GaAs(110) (clean surface), surface As atom (bonded to 3 Ga, and to Ti of the adsorbate; 0.4 Å below the adsorbate-free surface's top heavy atom) beside intact adsorbed TiCl4, adsorption density 0.74 nm⁻² by HSE06 ΔSCF on r2SCAN+rVV10 geometries (remark: its lab check passed, but had no case like this) -> As 3d5/2 chemical shift referenced to the substrate's own As 3d5/2 line 0.21 eV